| Formula | Case | Method | Mean distance from S to 3 Si neighbours (for the defect's S) [Å] |
|---|---|---|---|
| 4H-SiC | S_C-Ti_Si, 4H polytype, charge +1, Cs but nearly C3v symmetry | PBEsol at r²SCAN's lattice | 2.184 |